{"formula": "P2-NaCoO2", "sg": "P63/mmc", "case": "+3% shear strain between [1-100] and [0001]", "xc": "HSE06", "E_strain [meV/atom]": 1.664, "shear stress component [GPa]": 1.844}
{"formula": "CrO8TeY2", "sg": "Cmmm, no. 65", "xc": "PET-OMat-S (machine-learned potential)", "frequency of the lowest Γ-point optical mode (negative values denote imaginary frequencies) [cm⁻¹]": 57.99}